Relaxed structures from a DFT study of a Ge vacancy near the interface of SiO2 on Si0.75Ge0.25(110) strained to Si

They can include metastable forms and reference structures, such as a clean host or a free molecule. Learned potentials proposed many of the starting structures, and made any amorphous part.

A periodic cell (Ge47H12O146Si256, charge -1, net moment 1 μB), relaxed in HSE06:
461
Lattice="10.8886 11.5491 0 -10.8886 11.5491 0 -0.1192 0.8476 31.2664" pbc="T T T"
Si 1.508 4.097 0.548
Si -2.923 6.081 0.643
Si -2.943 13.717 0.644
Si 1.507 15.64 0.557
Si -2.914 17.635 0.633
Si 2.863 6.039 0.678
Si 1.466 7.902 0.661
Si -8.151 9.883 0.735
Si 2.731 9.88 0.731
Si -9.383 11.873 0.651
Si 1.501 11.869 0.65
Si 7.937 13.713 0.662
Si 2.86 17.585 0.692
Si 1.474 19.453 0.67
Si -2.827 9.942 0.815
Si 8.064 9.941 0.814
Si -7.983 13.759 0.788
Si 2.902 13.753 0.801
Si -4.191 15.689 0.844
Si -4.181 8.035 0.855
Si 6.712 8.035 0.854
Si -4.26 11.779 0.854
Si 6.626 11.772 0.873
Si 6.688 15.686 0.861
Si 0.009 0.302 2.524
Si -1.387 2.201 2.475
Si 0.022 4.12 2.461
Si -1.392 6.021 2.475
Si 0.005 11.848 2.526
Si -1.386 13.749 2.47
Si 0.021 15.669 2.467
Si -1.389 17.573 2.47
Ge 0.016 7.95 2.58
Si -1.352 9.924 2.629
Ge 0.02 19.501 2.583
Si -1.346 21.475 2.622
Si 4.033 6.042 2.709
Si -6.887 9.904 2.717
Si 3.993 9.9 2.715
Si 4.032 17.592 2.725
Ge -5.487 7.99 2.815
Ge 5.399 7.99 2.807
Si -5.53 11.797 2.794
Si 5.348 11.793 2.802
Si -6.829 13.729 2.796
Si 4.053 13.728 2.81
Ge -5.471 15.673 2.819
Ge 5.411 15.671 2.837
Si 1.292 4.154 4.491
Si -2.674 6.036 4.511
Si -2.716 13.737 4.475
Si 8.167 13.737 4.478
Si 1.291 15.707 4.499
Si -2.676 17.59 4.501
Si 2.675 6.04 4.596
Si 1.304 7.935 4.621
Ge -2.691 9.899 4.623
Ge 8.194 9.901 4.608
Si -9.643 11.814 4.554
Si -4.092 11.833 4.629
Si 1.242 11.81 4.558
Si 6.791 11.834 4.629
Si 2.676 17.592 4.616
Si 1.309 19.489 4.622
Si -4.051 7.937 4.691
Si 6.835 7.94 4.681
Ge -8.232 9.898 4.657
Ge 2.65 9.894 4.654
Ge -8.265 13.743 4.653
Ge 2.615 13.743 4.663
Si -4.016 15.674 4.667
Si 6.868 15.675 4.682
Si -0.024 0.234 6.52
Ge -1.414 2.157 6.488
Ge -0.003 4.134 6.503
Si 4.094 6.031 6.488
Si -1.376 6.075 6.48
Si -0.022 11.78 6.529
Ge -1.405 13.705 6.487
Ge -0.008 15.694 6.508
Si -1.379 17.633 6.47
Si 4.092 17.585 6.517
Si -5.439 7.962 6.589
Si -0.012 7.966 6.566
Si 5.442 7.962 6.575
Si -6.788 9.889 6.579
Si -1.36 9.876 6.606
Si 4.09 9.889 6.577
Si -5.41 11.794 6.576
Si 5.465 11.797 6.57
Ge -6.795 13.743 6.597
Ge 4.083 13.749 6.608
Si -5.404 15.684 6.555
Si 5.479 15.687 6.574
Si -0.012 19.523 6.561
Si -1.364 21.431 6.586
Ge -2.749 6.049 8.439
Ge -2.754 17.603 8.425
Si 1.359 4.083 8.487
Ge 2.732 6.034 8.45
Si -4.122 7.995 8.542
Si 1.352 7.98 8.492
Si 6.758 7.999 8.526
Si -8.127 9.862 8.517
Si -2.717 9.88 8.532
Si 2.747 9.86 8.513
Si 8.155 9.889 8.497
Ge -9.526 11.802 8.481
Si -4.071 11.795 8.506
Ge 1.357 11.808 8.496
Si 6.797 11.804 8.496
Si -8.153 13.744 8.548
Si -2.741 13.72 8.473
Si 8.131 13.726 8.472
Si -4.089 15.631 8.482
Si 6.785 15.641 8.508
Si 1.348 15.651 8.496
Ge 2.736 17.595 8.492
Si 1.353 19.54 8.487
Si 2.714 13.765 8.554
Si -1.394 2.171 10.392
Si 0.003 4.062 10.407
Ge -1.324 6.046 10.414
Si 4.116 6.056 10.379
Ge 5.404 11.797 10.446
Si -1.389 13.724 10.406
Ge -5.442 15.645 10.439
Si -0.003 15.624 10.422
Ge -1.335 17.604 10.404
Si 4.102 17.632 10.45
Si 0.028 19.564 10.436
Si -1.372 21.439 10.415
Si -0.027 23.354 10.439
Si -5.42 7.977 10.507
Si 0.044 7.998 10.457
Si 5.44 7.974 10.475
Si -6.825 9.843 10.485
Si 4.037 9.844 10.48
Si -1.346 9.874 10.457
Ge -5.415 11.768 10.491
Si -0.022 11.806 10.467
Si -6.83 13.709 10.481
Si 4.025 13.746 10.487
Ge 5.441 15.669 10.483
Si 1.335 4.079 12.341
Ge 2.716 6.033 12.274
Si -2.747 13.73 12.334
Si 8.126 13.721 12.31
Ge -2.698 6.057 12.428
Si 1.348 7.966 12.428
Si 6.736 7.987 12.442
Si -8.163 9.889 12.423
Si 2.713 9.873 12.428
Ge 8.158 9.893 12.385
Si -9.531 11.787 12.353
Si 1.36 11.787 12.386
Si 6.763 11.824 12.404
Si -8.193 13.714 12.385
Si 2.687 13.726 12.412
Si -4.107 15.639 12.407
Si 1.329 15.641 12.362
Si 6.815 15.646 12.438
Ge -2.752 17.599 12.387
Ge 2.688 17.607 12.364
Si 1.319 19.564 12.409
Si -4.099 7.985 12.471
Ge -2.571 9.812 12.522
Si -4.016 11.768 12.461
Ge -1.383 2.168 14.234
Si -0.008 4.088 14.272
Si -1.267 6.052 14.347
Ge 4.029 6.084 14.312
Si -5.434 11.815 14.336
Si 5.398 11.815 14.325
Si -6.812 13.713 14.286
Ge -1.354 13.732 14.256
Si 4.059 13.726 14.323
Si -5.501 15.646 14.297
Si 5.441 15.623 14.342
Si 0.013 15.683 14.304
Si -1.352 17.601 14.307
Ge 4.112 17.616 14.344
Si -0.023 19.519 14.349
Ge 0.022 23.307 14.338
Si -5.44 8.032 14.414
Si 5.391 8.035 14.385
Si -6.834 9.92 14.389
Si 3.989 9.918 14.424
Ge 0.046 11.745 14.39
Si -1.405 21.397 14.373
Si -1.143 9.67 14.544
Si 0.385 7.721 14.583
Si 2.325 6.372 15.976
Si 1.438 4.192 16.104
Ge -2.739 6.069 16.23
Si 8.059 9.906 16.248
Si -4.066 11.784 16.242
Si 6.733 11.822 16.247
Si -8.11 13.794 16.225
Si -4.172 15.657 16.203
Si 1.445 15.659 16.172
Ge -2.828 17.62 16.181
Si -2.716 9.863 16.304
Si -9.524 11.903 16.316
Si 2.777 13.734 16.281
Ge 8.192 13.732 16.259
Ge -2.705 13.756 16.254
Si 6.783 15.664 16.255
Si 2.722 17.597 16.27
Si -4.159 8.014 16.396
Si 6.657 8.027 16.38
Si 2.624 9.91 16.391
Si -8.171 9.967 16.362
Si 1.337 11.875 16.392
Ge 1.318 19.551 16.353
Si 0.176 4.253 18.038
Si 3.769 6.165 17.975
Si -1.383 17.525 18.038
Si -1.209 2.369 18.144
Si -1.296 6.073 18.102
Si -5.578 15.79 18.076
Si 0.154 15.758 18.083
Si -1.477 21.551 18.14
Si 0.001 8.035 18.174
Si -1.435 9.891 18.248
Si -5.403 11.822 18.181
Si 5.411 11.803 18.196
Si -6.756 13.768 18.155
Si 4.134 13.77 18.21
Si -1.296 13.915 18.198
Si 5.479 15.687 18.21
Si 4.046 17.549 18.195
Si -0.229 19.553 18.224
Si -0.034 23.399 18.232
Si 5.197 7.985 18.325
Si -0.101 11.828 18.303
Si -5.598 7.966 18.355
Si -6.874 10.012 18.359
Si 3.918 10.004 18.369
H -7.67 13.729 19.334
O -2.417 14.411 19.315
O -2.241 5.561 19.376
O 3.001 6.034 19.42
H 3.224 13.776 19.392
O 8.652 14.351 19.359
O -4.622 15.902 19.434
O -2.304 17.143 19.355
O 1.026 4.325 19.471
O 8.537 10.141 19.535
O 6.407 11.719 19.508
O -4.458 11.752 19.53
O 1.022 15.909 19.492
O -2.377 10.103 19.599
O -10.035 11.61 19.599
O 6.423 15.712 19.565
O 3.125 17.5 19.556
O -7.752 10.323 19.734
O 0.807 11.646 19.669
O 5.972 7.649 19.766
O -4.814 7.701 19.8
O 3.059 10.296 19.756
Si -2.888 4.182 19.912
Si -3.062 15.8 19.856
Si 1.868 5.385 20.369
Si 7.409 10.861 20.429
Si 1.911 16.898 20.419
Si 0.204 7.946 20.483
Si -9.113 10.682 20.55
Si -3.482 10.872 20.466
Si 0.29 19.5 20.501
Si 1.705 10.658 20.588
O 0.968 6.571 20.977
O 0.992 9.283 21.026
O 1.036 18.134 20.978
O 1.093 20.829 20.959
H -1.067 7.957 21.234
O 6.645 9.692 21.241
H -1.019 19.532 21.177
Si -4.791 8.212 21.325
Si 6.064 8.185 21.283
O -4.284 9.746 21.309
O -2.833 15.754 21.436
O -2.614 4.138 21.48
O -2.831 11.904 21.527
O 8.048 11.895 21.493
O 2.541 4.591 21.602
O 2.475 16.079 21.681
O -8.941 11.485 21.932
O -6.266 8.222 22.01
O 4.607 8.253 21.996
O 1.922 11.454 21.977
O -3.902 7.244 22.293
O -3.937 18.772 22.263
O -7.866 13.702 22.542
O -5.954 15.518 22.55
O 3.06 13.662 22.578
O 4.927 15.527 22.568
Si 3.333 15.246 22.733
Si -7.559 15.282 22.687
Si -2.176 4.607 22.935
Si -2.262 16.153 22.873
O -1.718 6.163 23.024
Si -3.217 12.372 23.02
Si 7.675 12.384 22.985
O -4.296 13.561 23.026
O 6.583 13.563 23
O -1.754 17.696 22.968
Si -8.831 12.553 23.134
Si 2.047 12.546 23.152
O -1.029 15.222 23.316
Si -2.814 18.829 23.449
O -0.945 3.718 23.457
Si -2.791 7.287 23.486
O 0.675 1.677 23.642
Si -6.447 8.347 23.611
Si 4.446 8.369 23.6
O 0.664 13.261 23.605
Si -4.841 14.962 23.593
Si 6.067 14.968 23.586
O -2.478 20.419 23.614
O -2.476 8.88 23.669
O -3.541 4.381 23.8
O -3.91 11.157 23.791
O 6.995 11.159 23.756
O -1.883 12.783 23.809
O 9.004 12.824 23.761
O -3.567 15.933 23.824
O -7.672 9.31 23.981
O 3.25 9.361 23.981
Si -0.73 13.854 24.131
Si -0.708 2.288 24.175
O 2.913 4.097 24.222
O 4.081 6.907 24.205
O 5.837 8.907 24.243
H 0.418 9.599 24.167
O 4.089 18.431 24.22
O -5.07 8.909 24.265
O 2.923 15.606 24.268
Si -3.671 9.711 24.421
Si 7.234 9.713 24.383
O -8.197 11.811 24.435
O 2.622 11.811 24.479
H 0.405 20.784 24.813
O 0.808 21.65 24.842
O -3.076 6.861 25.046
O 0.83 9.888 24.981
Si -8.482 10.305 24.964
Si 2.397 10.288 24.992
O -5.595 14.818 25.026
O 5.331 14.829 25.033
O -3.052 18.425 25.024
Si -7.035 15.373 25.52
Si 3.889 15.357 25.552
Si 3.577 6.718 25.734
O -0.786 14.157 25.73
O -0.8 2.533 25.783
O 1.979 6.952 25.846
Si 3.592 18.256 25.752
O 7.621 9.939 25.935
O 1.989 18.503 25.864
O -3.298 9.939 25.974
O -0.628 7.138 26.148
O -0.603 18.731 26.142
O -1.868 4.878 26.333
O 3.989 5.251 26.276
Si -2.105 6.476 26.287
O -1.834 16.47 26.335
O 3.996 16.791 26.302
Si -2.089 18.062 26.274
O -7.991 10.061 26.496
O 2.898 10.084 26.522
H -4.233 12.266 26.494
H 6.674 12.257 26.464
O 3.262 14.245 26.524
O -7.688 14.271 26.487
O -6.541 7.851 26.592
O 4.333 7.856 26.582
Si 0.786 7.07 26.921
Si -1.426 15.028 26.933
Si 0.799 18.61 26.946
Si -1.439 3.45 26.953
Si -4.113 10.901 27.003
Si 6.795 10.89 26.969
O 5.349 10.247 27.181
O -5.561 10.263 27.221
Si -6.814 9.283 27.29
Si 4.082 9.289 27.284
O -2.785 7.035 27.639
O -2.742 14.378 27.629
O -2.773 18.618 27.625
O 8.137 14.352 27.659
O -9.501 12.878 27.827
O 1.385 12.878 27.824
O 0.878 5.816 27.921
O 1.008 8.342 27.879
Si -8.239 13.872 27.938
O 0.868 17.358 27.937
O 1.02 19.893 27.887
Si 2.659 13.854 27.955
O -0.402 3.626 28.186
O -0.392 15.166 28.174
O -3.386 10.907 28.444
O 7.515 10.893 28.414
O -1.005 12.047 28.584
O 9.89 12.045 28.582
O 2.177 3.669 28.705
O -1.195 9.449 28.739
O 2.183 15.211 28.705
O -1.182 20.997 28.739
Si 0.794 4.5 28.818
O 3.874 8.907 28.847
O -7.116 13.099 28.812
Si 0.797 16.032 28.826
O -7.034 8.89 28.85
O 3.753 13.069 28.853
O -3.476 16.526 28.935
O -3.505 4.958 28.957
Si -3.474 6.555 29.008
Si -10.328 12.14 28.993
Si 0.556 12.138 28.991
Si -3.408 14.93 29.001
Si 7.465 14.912 29.021
Si -3.46 18.124 28.994
O -4.981 7.142 29.1
Si 0.371 9.201 29.065
Si -1.944 10.832 29.111
Si 8.948 10.83 29.102
O -4.931 14.428 29.101
O 5.944 14.402 29.113
O -4.971 18.698 29.089
Si 0.381 20.754 29.075
O 1.126 10.632 29.151
O 1.136 22.184 29.153
Si -6.132 7.993 29.859
Si 4.768 7.999 29.852
Si 4.804 13.632 29.94
Si -6.076 13.652 29.917
O -2.584 6.993 30.303
O -2.559 14.486 30.32
O 8.317 14.475 30.339
O -2.574 18.559 30.293
O 0.555 4.862 30.378
O -10.209 12.883 30.426
O 0.681 12.885 30.423
O 0.556 16.395 30.384
O 0.503 8.525 30.525
O 0.51 20.076 30.532
O 3.776 6.996 30.65
O -2.041 10.918 30.715
O 8.832 10.92 30.703
O 3.771 18.539 30.663
O -5.374 12.488 30.789
O 5.512 12.472 30.811
O -5.381 8.995 30.878
O 5.519 8.996 30.873
H 3.563 10.75 30.864
H -7.322 10.755 30.866
O -6.898 14.619 30.917
O 3.992 14.611 30.936
H -5.289 16.579 30.998
H 5.587 16.572 31.018

A periodic cell (Ge47H12O146Si256, charge -2), relaxed in HSE06:
461
Lattice="10.8886 11.5491 0 -10.8886 11.5491 0 -0.1192 0.8476 31.2664" pbc="T T T"
Si 1.505 4.093 0.542
Si -2.916 6.086 0.649
Si -9.38 11.875 0.65
Si -2.939 13.722 0.646
Si 1.509 15.647 0.555
Si -2.912 17.637 0.628
Si 2.86 6.04 0.676
Si 1.466 7.904 0.672
Si -8.147 9.886 0.74
Si 2.733 9.882 0.733
Si 1.502 11.871 0.655
Si 7.941 13.717 0.667
Si 2.868 17.589 0.695
Si 1.477 19.455 0.676
Si 6.714 8.038 0.849
Si -2.821 9.944 0.824
Si 8.064 9.946 0.812
Si -7.978 13.76 0.788
Si 2.902 13.758 0.803
Si -4.19 15.693 0.846
Si -4.176 8.039 0.862
Si -4.253 11.782 0.866
Si 6.628 11.778 0.878
Si 6.695 15.691 0.868
Si 0.014 0.309 2.526
Si -1.382 2.209 2.48
Si 0.028 4.128 2.465
Si -1.387 6.029 2.485
Si 0.009 11.857 2.531
Si -1.383 13.758 2.472
Si 0.026 15.679 2.467
Si -1.387 17.58 2.468
Ge 0.022 7.957 2.597
Si -1.346 9.931 2.637
Ge 0.024 19.507 2.588
Si -1.342 21.482 2.618
Si 4.03 6.047 2.71
Si -6.883 9.911 2.723
Si 3.997 9.907 2.713
Si 4.038 17.599 2.73
Ge -5.48 7.997 2.822
Ge 5.401 7.994 2.803
Si -5.526 11.805 2.802
Si 5.35 11.803 2.806
Si -6.828 13.736 2.8
Si 4.056 13.738 2.812
Ge -5.47 15.68 2.822
Ge 5.419 15.679 2.845
Si 1.296 4.166 4.499
Si -2.665 6.049 4.526
Si -2.714 13.749 4.478
Si 8.175 13.748 4.486
Si 1.296 15.719 4.501
Si -2.673 17.599 4.501
Si 2.68 6.052 4.605
Si 1.308 7.947 4.642
Ge -2.684 9.911 4.633
Ge 8.198 9.911 4.607
Si -9.638 11.823 4.559
Si -4.088 11.844 4.637
Si 1.247 11.824 4.563
Si 6.796 11.846 4.631
Si 2.683 17.602 4.622
Si 1.314 19.498 4.628
Si -4.044 7.949 4.699
Si 6.837 7.949 4.678
Ge -8.226 9.908 4.664
Ge 2.655 9.906 4.653
Ge -8.261 13.754 4.66
Ge 2.623 13.757 4.669
Si -4.017 15.686 4.671
Si 6.877 15.687 4.692
Si -0.018 0.246 6.526
Ge -1.404 2.173 6.496
Ge 0.004 4.152 6.515
Si 4.093 6.048 6.502
Si -1.368 6.094 6.501
Si -0.014 11.799 6.534
Ge -1.404 13.721 6.489
Ge -0.003 15.708 6.51
Si -1.376 17.645 6.472
Si 4.1 17.6 6.523
Si -5.43 7.975 6.6
Si -0.003 7.983 6.597
Si 5.447 7.976 6.575
Si -6.782 9.901 6.588
Si -1.352 9.893 6.616
Si 4.097 9.905 6.571
Si -5.405 11.808 6.586
Si 5.474 11.813 6.573
Ge -6.793 13.757 6.607
Ge 4.095 13.768 6.613
Si -5.404 15.7 6.562
Si 5.493 15.705 6.588
Si -0.008 19.534 6.566
Si -1.36 21.442 6.587
Ge -2.752 17.618 8.427
Si 1.36 4.104 8.504
Ge -2.727 6.073 8.473
Ge 2.732 6.057 8.47
Si 1.354 8.004 8.537
Si 6.761 8.014 8.527
Si -8.12 9.875 8.527
Si -2.707 9.897 8.544
Si 2.755 9.88 8.504
Si 8.159 9.905 8.499
Ge -9.521 11.815 8.49
Si -4.067 11.81 8.516
Ge 1.37 11.83 8.498
Si 6.811 11.827 8.496
Si -2.744 13.74 8.475
Si 8.146 13.748 8.483
Si -4.095 15.651 8.492
Si 1.356 15.669 8.498
Si 6.802 15.666 8.524
Ge 2.746 17.611 8.499
Si 1.359 19.554 8.493
Si -4.111 8.012 8.555
Si -8.156 13.764 8.556
Si 2.732 13.789 8.562
Si -1.382 2.196 10.407
Si 0.014 4.088 10.434
Si 4.096 6.086 10.412
Si -10.913 11.822 10.449
Ge 5.421 11.827 10.443
Si -1.382 13.74 10.398
Si 0 15.643 10.419
Ge -5.458 15.675 10.447
Ge -1.335 17.62 10.407
Si 0.03 19.579 10.44
Si -1.369 21.455 10.419
Ge -1.304 6.079 10.46
Si -5.402 7.991 10.525
Si 0.071 8.026 10.536
Si 5.438 7.994 10.473
Si -6.815 9.856 10.496
Si -1.337 9.891 10.469
Si 4.054 9.877 10.455
Ge -5.422 11.793 10.495
Si -0.015 11.825 10.462
Si -6.838 13.732 10.489
Si 4.051 13.782 10.495
Ge 5.479 15.706 10.513
Si 4.116 17.652 10.457
Ge 2.708 6.075 12.328
Si 8.14 13.747 12.327
Si -2.752 13.75 12.312
Si 1.341 4.109 12.375
Si 6.725 8.002 12.445
Si -8.16 9.904 12.43
Si 2.736 9.906 12.39
Ge 8.153 9.906 12.384
Si -9.527 11.806 12.363
Si 1.365 11.81 12.378
Si 6.772 11.848 12.407
Si -8.194 13.737 12.4
Si 2.693 13.747 12.404
Si -4.107 15.648 12.402
Si 1.334 15.661 12.357
Ge -2.761 17.616 12.385
Ge 2.696 17.625 12.368
Si 1.322 19.579 12.413
Ge -2.598 6.113 12.533
Si -4.07 7.997 12.486
Si 1.356 8.027 12.548
Ge -2.577 9.851 12.523
Si -4.023 11.789 12.456
Si 6.872 15.701 12.471
Ge -1.369 13.78 14.231
Ge -1.368 2.223 14.253
Si 0.018 4.149 14.322
Si -5.433 11.819 14.338
Si 5.392 11.816 14.312
Si -6.808 13.71 14.299
Si 4.071 13.739 14.309
Si -5.484 15.638 14.299
Si 5.456 15.634 14.343
Si 0.007 15.715 14.291
Si -1.359 17.625 14.304
Ge 4.124 17.625 14.347
Si -0.028 19.54 14.349
Ge 0.018 23.337 14.344
Ge 4.047 6.058 14.351
Si -5.425 8.038 14.418
Si 5.363 8.045 14.378
Si -6.827 9.919 14.393
Si 3.963 9.939 14.399
Ge 0.011 11.804 14.36
Si -1.407 21.421 14.369
Si -1.087 6.22 14.458
Si -1.145 9.722 14.52
Si 0.629 7.998 14.868
Si 1.48 4.112 16.146
Si 2.38 6.253 16.057
Ge -2.708 6.084 16.229
Si 2.325 9.734 16.156
Si 8.044 9.907 16.234
Si 6.719 11.823 16.238
Si -8.099 13.726 16.247
Ge -2.702 13.76 16.24
Si -4.167 15.649 16.213
Si 1.446 15.653 16.153
Ge -2.839 17.623 16.178
Si -2.716 9.887 16.285
Si -4.072 11.792 16.25
Si -9.522 11.858 16.322
Si 1.331 11.867 16.34
Si 2.767 13.725 16.251
Ge 8.187 13.732 16.269
Si 6.801 15.68 16.252
Si 2.724 17.586 16.268
Si -4.14 8.022 16.398
Si 6.641 8.027 16.363
Si -8.17 9.935 16.364
Ge 1.311 19.534 16.356
Si 3.811 6.064 17.998
Si -1.389 17.512 18.032
Si 0.182 4.24 18.056
Si -1.31 6.053 18.127
Si 5.281 11.704 18.103
Si -5.553 15.742 18.107
Si 0.157 15.751 18.062
Si -1.504 21.55 18.134
Si -1.209 2.358 18.153
Si -0.023 8.008 18.167
Si -1.438 9.88 18.23
Si 3.727 9.887 18.177
Si -5.405 11.802 18.191
Si -6.749 13.734 18.175
Si 4.119 13.741 18.177
Si -1.277 13.896 18.167
Si 5.478 15.656 18.197
Si 4.052 17.528 18.192
Si -0.249 19.55 18.224
Si -0.04 23.382 18.233
Si -5.591 7.948 18.35
Si 5.155 7.947 18.28
Si -0.099 11.816 18.258
Si -6.873 9.988 18.359
O -2.38 14.369 19.312
O -2.249 5.517 19.399
H -7.666 13.71 19.353
H 3.204 13.765 19.357
O 8.645 14.309 19.375
O -2.299 17.106 19.352
O 1.015 4.321 19.501
O 3.042 5.98 19.455
O 8.48 10.155 19.508
O 6.201 11.514 19.464
O -4.464 11.73 19.544
O -4.595 15.83 19.467
O 1.022 15.904 19.476
O -2.367 10.103 19.592
O 2.959 10.215 19.622
O -10.045 11.591 19.604
O 6.41 15.667 19.564
O 3.133 17.487 19.558
O 5.939 7.679 19.738
O -7.758 10.302 19.734
O 0.776 11.662 19.654
O -4.814 7.685 19.802
Si -2.903 4.139 19.918
Si -3.03 15.75 19.858
Si 1.875 5.377 20.385
Si 7.311 10.817 20.392
Si 1.907 16.89 20.407
Si 0.191 7.936 20.471
Si 1.675 10.641 20.532
Si -9.116 10.665 20.548
Si -3.472 10.857 20.466
Si 0.282 19.492 20.495
O 0.992 6.585 20.976
O 0.936 9.297 21.026
O 1.032 18.125 20.967
O 1.088 20.816 20.969
H -1.078 7.919 21.228
H -1.024 19.522 21.18
Si 6.043 8.149 21.272
Si -4.787 8.198 21.323
O 6.663 9.638 21.288
O -4.264 9.725 21.315
O 7.901 11.93 21.41
O -2.782 15.7 21.436
O -2.651 4.095 21.494
O -2.826 11.889 21.533
O 2.515 4.585 21.642
O 2.458 16.071 21.678
O 1.971 11.443 21.912
O -8.938 11.47 21.933
O -6.263 8.22 22.012
O 4.586 8.214 21.988
O -3.912 7.225 22.301
O -3.962 18.721 22.252
O -7.872 13.692 22.558
O 3.055 13.658 22.576
O -5.961 15.508 22.562
O 4.91 15.537 22.581
Si 3.317 15.243 22.732
Si -7.567 15.272 22.705
Si -2.191 4.587 22.934
Si 7.627 12.38 22.933
Si -2.24 16.125 22.872
O -1.727 6.141 23.015
Si -3.222 12.36 23.02
O -4.314 13.538 23.023
O 6.534 13.552 23.028
O -1.756 17.676 22.959
Si -8.839 12.538 23.134
Si 2.05 12.515 23.11
O -0.998 15.216 23.338
Si -2.833 18.796 23.432
O -0.95 3.709 23.454
Si -2.792 7.27 23.483
O 0.661 1.655 23.639
Si -6.442 8.339 23.611
Si 4.434 8.337 23.59
O 0.656 13.208 23.577
Si -4.839 14.946 23.591
Si 6.046 14.971 23.6
O -2.494 20.384 23.595
O -2.472 8.862 23.668
O 7 11.141 23.727
O 8.992 12.814 23.657
O -3.549 4.366 23.815
O -3.905 11.142 23.797
O -1.897 12.788 23.817
O -3.553 15.904 23.812
O -7.665 9.304 23.986
O 3.227 9.315 23.971
Si -0.734 2.263 24.143
Si -0.717 13.831 24.13
O 2.918 4.079 24.247
O 4.087 6.877 24.212
O 5.821 8.896 24.226
H 0.4 9.574 24.168
O 4.087 18.425 24.223
O -5.066 8.895 24.273
O 2.899 15.599 24.268
Si -3.665 9.695 24.421
Si 7.224 9.694 24.352
O -8.21 11.801 24.442
O 2.62 11.774 24.439
H 0.426 20.747 24.742
O 0.808 21.618 24.848
O -3.069 6.846 25.047
O 0.818 9.869 24.978
Si -8.485 10.292 24.966
Si 2.387 10.261 24.974
O -5.578 14.812 25.034
O 5.312 14.843 25.048
O -3.064 18.395 25.012
Si -7.018 15.36 25.535
Si 3.863 15.357 25.553
Si 3.587 6.701 25.743
O -0.765 14.134 25.734
O -0.859 2.487 25.756
Si 3.578 18.257 25.751
O 1.99 6.938 25.863
O 7.611 9.922 25.907
O 1.976 18.52 25.852
O -3.289 9.923 25.975
O -0.62 7.122 26.149
O -0.615 18.719 26.138
O -1.861 4.862 26.33
O 4.001 5.238 26.294
Si -2.097 6.461 26.286
O -1.83 16.451 26.327
O 3.96 16.789 26.309
Si -2.097 18.042 26.263
H 6.681 12.247 26.432
O -7.994 10.057 26.501
O 2.895 10.069 26.504
H -4.22 12.254 26.488
O 3.243 14.239 26.523
O -7.662 14.253 26.503
O -6.551 7.843 26.597
O 4.344 7.848 26.579
Si -1.447 3.424 26.938
Si 0.789 7.055 26.93
Si 6.797 10.881 26.941
Si -1.417 15.011 26.929
Si 0.788 18.606 26.939
Si -4.107 10.889 26.998
O -5.558 10.256 27.208
O 5.347 10.25 27.165
Si -6.814 9.28 27.29
Si 4.084 9.284 27.272
O -2.774 7.023 27.639
O -2.734 14.365 27.629
O -2.783 18.6 27.614
O 8.132 14.346 27.665
O -9.491 12.863 27.825
O 1.384 12.868 27.831
O 0.872 5.801 27.929
O 1.005 8.327 27.891
Si -8.23 13.855 27.946
O 0.876 17.346 27.918
O 1.008 19.879 27.894
Si 2.655 13.848 27.959
O -0.388 3.594 28.156
O -0.39 15.16 28.175
O -3.387 10.896 28.444
O 7.52 10.889 28.384
O -1.006 12.039 28.587
O 9.894 12.038 28.574
O 2.179 3.654 28.707
O -1.197 9.441 28.744
O 2.183 15.204 28.712
O -1.188 20.991 28.745
Si 0.791 4.476 28.813
O 3.878 8.909 28.837
O -7.115 13.082 28.831
Si 0.8 16.03 28.823
O -7.025 8.895 28.853
O 3.757 13.068 28.853
O -3.485 16.516 28.928
O -3.502 4.958 28.962
Si -3.466 6.555 29.011
Si -10.325 12.131 28.991
Si 0.554 12.129 28.997
Si -3.405 14.92 28.998
Si 7.466 14.913 29.026
Si -3.465 18.113 28.987
O -4.972 7.148 29.1
Si 0.367 9.192 29.073
Si -1.946 10.825 29.115
Si 8.943 10.829 29.091
O -4.926 14.41 29.098
O 5.943 14.406 29.117
O -4.975 18.692 29.086
Si 0.374 20.746 29.081
O 1.124 10.623 29.153
O 1.134 22.173 29.155
Si 4.768 8.001 29.847
Si -6.123 7.998 29.862
Si -6.07 13.644 29.925
Si 4.805 13.634 29.943
O -2.578 6.994 30.307
O -2.556 14.485 30.32
O 8.32 14.476 30.343
O -2.577 18.55 30.284
O 0.546 4.835 30.374
O -10.207 12.877 30.423
O 0.678 12.879 30.427
O 0.56 16.406 30.378
O 0.496 8.525 30.537
O 0.507 20.073 30.54
O 3.773 7.005 30.648
O -2.044 10.916 30.717
O 8.815 10.931 30.69
O 3.779 18.544 30.665
O -5.367 12.484 30.801
O 5.515 12.475 30.813
O -5.372 8.999 30.88
O 5.524 8.999 30.863
H -7.319 10.756 30.869
H 3.557 10.752 30.859
O -6.889 14.62 30.92
O 3.99 14.613 30.936
H -5.285 16.582 30.998
H 5.593 16.577 31.025
